Computed values

Q: What does HSE give for AlInAg2Sc4(10-10) surface (space group R-3m) (4.2-Å-thick slab)?
A: The density of states within about 0.2 eV of the Fermi energy is 0.846 states/eV per atom.

Q: What does HSE give for In3Ag7(100) surface (space group C2/m) (14.6-Å-thick slab) (remark: doubtful)?
A: The density of states within about 0.2 eV of the Fermi energy is 0.301 states/eV per atom.

Q: What does r²SCAN give for Sc2AgGa2 (space group P4/mbm)?
A: The density of states within about 0.2 eV of the Fermi energy is 0.606 states/eV per atom.

Q: What does r2SCAN+rVV10 give for a sheet of NiSe (space group P-3m1) (4 layers)?
A: The density of states within about 0.2 eV of the Fermi energy is 0.840 states/eV per atom.